Simulation summary

compound & space group & theory & remark & formation energy [eV/atom] \\
\hline
ordered W0.5Mo0.5O3 & #11 & r²SCAN+rVV10 & doubtful: it includes the strain energy of another functional's geometry & -2.18 \\
hafnium tungsten oxide HfWO5 & #31 & r2SCAN & - & -2.81 \\
Nb2W2CN3 & Cmmm & PBE & doubtful: it includes the strain energy of another functional's geometry & -0.36 \\
sodium titanium vanadium oxide NaTiV2O6 & #8 & rev-vdW-DF2 & doubtful: it includes the strain energy of another functional's geometry & -2.60 \\